Simulation summary

At the r²SCAN level, a Va_Al^{0} center in Al3AuCuNiZr3 (P3, #143) (27-atom cell, from the pure elements) shows a formation energy of 3.12 eV.
At the GGA-PBEsol level, Pt2SrZn4 (P42/mnm, #136) shows a lowest optical phonon frequency at Γ (imaginary shown as negative) of 50.85 1/cm.